First-principles data

ordered Zn0.75Cd0.25CN2 (R-3m); GGA-PBEsol; mean electronic relative permittivity: 4.860; long-wavelength refractive index (mean over directions): 2.205
Cd3 S2 Te4 Zn3 (Cm), (001) plane strained biaxially by +1%; r²SCAN; theoretical smallest direct gap: 0.608 eV